First-principles data

When the (010) surface of Mg2CdTe3 in Cc is calculated with r2SCAN meta-GGA, the surface energy is 0.3 J/m^2.

We ran r2SCAN meta-GGA on Ti4CN3 in R-3m and found that its rigidity modulus is 205 GPa and its Young's modulus is 498 GPa.

When Li4Fe3GaO8 in R-3m is calculated with r2SCAN meta-GGA, the bulk modulus B is 133 GPa.

We ran r2SCAN+rVV10 on Bi2S6O21 in P-1 and found that its bulk modulus B is 37 GPa.

When Bi2Sn3Se6 in C2/m (nonmagnetic calculation) is calculated with optB86b-vdW, the calculated E_gap is 0.0 eV.

We ran r2SCAN meta-GGA on AlZrN2 in R-3m and found that its net magnetization is 0.0 μ_B/atom.

We ran HSE06 hybrid DFT on Ca3MnZr4F24 in Pm-3m and found that its calculated E_gap is 6.3 eV.

We ran diffusion Monte Carlo on cohesion (with LDA's fixed nodes) on SrAlSiH in P3m1 and found that its E_coh (DMC) is 3.49 eV atom⁻¹.